Q: What does r2SCAN + spin-orbit coupling give for holes in MoO₆Sr₃ (space group C2/m, No. 12)?
A: The Seebeck coefficient at 300 K (doping 1e+18 per cm³) is 643 μV/K, the Seebeck coefficient at 300 K (doping 1e+19 per cm³) is 446 μV/K, the Seebeck coefficient at 300 K (doping 1e+20 per cm³) is 257 μV/K and the Seebeck coefficient at 300 K (doping 1e+21 per cm³) is 130 μV/K.

Task: estimate the HSE06 + spin-orbit coupling result for n-type carriers in Ca₅O₆Sr (space group C2/m, No. 12).
Answer: Seebeck coefficient at 900 K (doping 1e+18 per cm³) -666 μV/K, Seebeck coefficient at 900 K (doping 1e+19 per cm³) -468 μV/K, Seebeck coefficient at 900 K (doping 1e+20 per cm³) -273 μV/K and Seebeck coefficient at 900 K (doping 1e+21 per cm³) -102 μV/K

Q: What does r²SCAN give for alpha-NaFeO2-type HfN₂Sr (at 300 K)?
A: The median free path (heat carriers) is 9.9 nm, the median speed (heat carriers) is 2.8 km/s and the median lifetime (heat carriers) is 4.2 ps.

Q: What does r2SCAN + spin-orbit coupling give for TlPt2S3 (space group P-3m1) (remark: The undoped crystal's own electrons and holes change the coefficient by 10 μV/K or more up to 10¹⁹ per cm³ at 900 K, and the second set's often at heavier doping and lower temperature too. Those values hang on the gap, and on giving electrons and holes the same relaxation time. r2SCAN usually makes a gap too narrow. HSE06 gives these bands a gap of 1.51 eV)?
A: The undoped Seebeck coefficient (600 K) is -271 μV/K and the undoped Seebeck coefficient (900 K) is -235 μV/K.

Q: What does r²SCAN give for As₂Hf₃Ni₄Sb₂ (space group I4̄2m, No. 121)?
A: The mean on site force constant (Hf) is 212 N/m, the mean on site force constant (Ni) is 149 N/m, the mean on site force constant (Sb) is 202 N/m and the mean on site force constant (As) is 132 N/m.

Q: What does r²SCAN give for NbO₅Ta (space group Pnma, No. 62)?
A: The percent change of axes for 1 percent of volume (a) is 0.34, the percent change of axes for 1 percent of volume (b) is 0.21 and the percent change of axes for 1 percent of volume (c) is 0.45.

Q: What does PBEsol + spin-orbit coupling give for CsCl-type OsZr?
A: The plasma energy is 4.9 eV, the root mean square Fermi speed is 0.86 ×10⁶ m/s, the coupling weighted logarithmic mean phonon energy is 20 meV, the coupling weighted root mean square phonon energy is 22 meV, the lambda times mean square phonon energy is 59 meV² and the phonon energy below which half of lambda lies is 20 meV.

Task: estimate the r²SCAN result for cubic barium ruthenate.
Answer: vibrational free energy (50 K) 52 meV/atom, vibrational free energy (100 K) 50 meV/atom, vibrational free energy (200 K) 38 meV/atom, vibrational free energy (298 K) 18 meV/atom, vibrational free energy (600 K) -82 meV/atom and vibrational free energy (1000 K) -273 meV/atom

Q: What does r²SCAN give for yttrium oxyorthogermanate (Y₂GeO₅) (space group P2₁/c, No. 14) (at 600 K)?
A: The cubic forces at classical thermal displacements percent of harmonic is 21, the four phonon percent of heat carrying phonons scattering is 10 and the tunnelling percent of conductivity is 29.

Task: estimate the r²SCAN result for P₃SiSn (space group Pnma, No. 62).
Answer: vibrational free energy (50 K) 46 meV/atom, vibrational free energy (100 K) 43 meV/atom, vibrational free energy (200 K) 29 meV/atom, vibrational free energy (298 K) 5 meV/atom, vibrational free energy (600 K) -107 meV/atom and vibrational free energy (1000 K) -314 meV/atom

Q: What does r2SCAN+U give for BNa₂O₅U (space group Cmcm, No. 63)?
A: The formation energy is -2.8 eV/atom.

Task: estimate the r²SCAN result for O₂RbSc (space group R3̄m, No. 166).
Answer: static dielectric constant 17

Task: estimate the r2SCAN+rVV10 and r2SCAN result for AlBaGaTe₄ (space group P4/nbm, No. 125).
Answer: electron Frohlich coupling 0.648, electron polaron binding 14 meV, electron polaron mass 0.30 m_e and mean longitudinal polar phonon 21 meV

Q: What does PBEsol+U give for BaMnF4 (space group Cmc21)?
A: The strongest infrared line is 193 cm-1, the strongest infrared line's intensity is 321 km/mol, the total infrared intensity is 1438 km/mol and the highest polar longitudinal frequency is 459 cm-1.

Q: What does HSE06 + spin-orbit coupling give for holes in Mg₆SiSn₂ (space group Immm, No. 71)?
A: The Seebeck coefficient at 600 K (doping 1e+18 per cm³) is -60 μV/K, the Seebeck coefficient at 600 K (doping 1e+19 per cm³) is 253 μV/K, the Seebeck coefficient at 600 K (doping 1e+20 per cm³) is 187 μV/K and the Seebeck coefficient at 600 K (doping 1e+21 per cm³) is 67 μV/K.

Q: What does r²SCAN give for AuMg₂Rh (space group P4/mmm, No. 123)?
A: The resistivity rise at 300 K is 0.36 % per K, the resistivity at 77 K is 1.1 μΩ cm, the resistivity of 8nm wire along best of three axes at 300 K is 21 μΩ cm, the current weighted mean free path at 300 K is 29 nm, the Drude lifetime at 300 K is 28 fs and the electronic thermal conductivity by Wiedemann Franz at 300 K is 120 W/(m K).

Q: What does r²SCAN give for In₆IrO₁₂ (space group R3̄, No. 148)?
A: The thermal pressure at 300 K (a) is 2.8 MPa/K, the thermal pressure at 300 K (b) is 2.8 MPa/K and the thermal pressure at 300 K (c) is 4.0 MPa/K.

Q: What does r2SCAN and r2SCAN+rVV10 give for BaCa₂Te₃ (space group P3̄m1, No. 164)?
A: The highest polar longitudinal frequency is 211 cm-1.

Task: estimate the r2SCAN + spin-orbit coupling result for electrons in Ruddlesden–Popper Sr3Ti2O7 (space group I4/mmm).
Answer: highest power factor over relaxation time (300 K) 8.8 ×10¹⁰ W/(m K² s), highest power factor over relaxation time (600 K) 20 ×10¹⁰ W/(m K² s) and highest power factor over relaxation time (900 K) 31 ×10¹⁰ W/(m K² s)

Q: What does r2SCAN + spin-orbit coupling give for Hg₄S₃Se (space group Pmn2₁, No. 31) (remark: The undoped crystal's own electrons and holes change the coefficient by 10 μV/K or more up to 10¹⁹ per cm³ at 300 K, up to 10²⁰ at 600 K and up to 10²⁰ at 900 K, and the second set's often at heavier doping and lower temperature too. Those values, of which some even have their sign reversed, hang on the overlap, and on giving electrons and holes the same relaxation time. r2SCAN can close a real gap)?
A: The undoped Seebeck coefficient (a, 300 K) is -53 μV/K, the undoped Seebeck coefficient (a, 600 K) is -54 μV/K, the undoped Seebeck coefficient (a, 900 K) is -54 μV/K, the undoped Seebeck coefficient (b, 300 K) is -56 μV/K, the undoped Seebeck coefficient (b, 600 K) is -56 μV/K and the undoped Seebeck coefficient (b, 900 K) is -55 μV/K.

Task: estimate the r²SCAN result for N₅NbSr₂W (space group Cmc2₁, No. 36) (at 300 K).
Answer: median speed (heat carriers along the best direction) 2.1 km/s and median lifetime (heat carriers along the best direction) 5.8 ps

Task: estimate the HSE06 + spin-orbit coupling result for holes in Ba₂O₁₀P₂U (space group P1̄, No. 2) (remark: The holes are so heavy that they may hop rather than move in bands, which the calculation assumes).
Answer: Seebeck coefficient at 300 K (doping 1e+18 per cm³) 682 μV/K, Seebeck coefficient at 300 K (doping 1e+19 per cm³) 483 μV/K, Seebeck coefficient at 300 K (doping 1e+20 per cm³) 285 μV/K and Seebeck coefficient at 300 K (doping 1e+21 per cm³) 85 μV/K

Q: What does HSE06 + spin-orbit coupling give for Cu₂SSiTe₃Zn (space group Cm, No. 8)?
A: The undoped Seebeck coefficient with scattering by density of states (600 K) is -578 μV/K and the undoped Seebeck coefficient with scattering by density of states (900 K) is -453 μV/K.

Q: What does r2SCAN and r2SCAN+rVV10 give for C₄H₆O₆Zn (space group P2₁/c, No. 14)?
A: The electronic permittivity is 2.84, the ionic permittivity is 3.47, the refractive index is 1.69, the birefringence is 0.176, the reflectance below the gap is 0.065 and the electronic polarisability is 13.4 Å³ per formula unit.

Task: estimate the r²SCAN result for F₆IrRu (space group P312, No. 149) (at 300 K).
Answer: frequency below which heat is carried in 100 nm grains (50%) 74 cm-1 and frequency below which heat is carried in 100 nm grains (90%) 160 cm-1

Task: estimate the r2SCAN+rVV10 result for gallium(III) sulfide (Ga₂S₃) (space group I4₁md, No. 109) (at 300 K).
Answer: lattice thermal conductivity 5.3 W/(m K), isotopically pure lattice thermal conductivity 5.4 W/(m K), lattice thermal conductivity in 100 nm grains 2.8 W/(m K), lattice thermal diffusivity 3.5 mm²/s, isochoric heat capacity 1.54 MJ/(m³ K) and heat capacity weighted anharmonic linewidth percent of frequency 1.3

Task: estimate the PBEsol + spin-orbit coupling result for PdPt₂Sn₄ (space group R3̄m, No. 166).
Answer: resistivity rise at 300 K 0.34 % per K, resistivity at 77 K 2.6 μΩ cm, resistivity of 8nm wire along best of three axes at 300 K 22 μΩ cm, current weighted mean free path at 300 K 11 nm, Drude lifetime at 300 K 11 fs and electronic thermal conductivity by Wiedemann Franz at 300 K 58 W/(m K)

Q: What does r2SCAN+U give for Ba₂Fe₃O₈ (space group P1̄, No. 2) (at 600 K)?
A: The lattice thermal conductivity within one 100 nm grain (a) is 1.9 W/(m K), the lattice thermal conductivity within one 100 nm grain (b) is 1.9 W/(m K) and the lattice thermal conductivity within one 100 nm grain (c) is 1.3 W/(m K).

Q: What does r2SCAN + spin-orbit coupling give for zinc-blende aluminum phosphide (space group F4̄3m, No. 216)?
A: The undoped Seebeck coefficient (900 K) is -328 μV/K.

Q: What does r²SCAN give for Cs₄F₁₂Ga₂KLi (space group R3̄m, No. 166)?
A: The computed band gap is 7.3 eV.

Q: What does r2SCAN+U and HSE06 give for MgO₆W₂ (space group Pmn2₁, No. 31)?
A: The largest shear thickness coupling k2 is 10.4 %, the largest clamped film e31f is 3.40 C/m² and the largest harvesting figure is 38.3 GPa.

Q: What does HSE06 give for O₁₉Sb₆Sr₄ (space group I23, No. 197)?
A: The electronic permittivity is 3.29, the refractive index is 1.81, the birefringence is 0.000, the reflectance below the gap is 0.084 and the electronic polarisability is 42.7 Å³ per formula unit.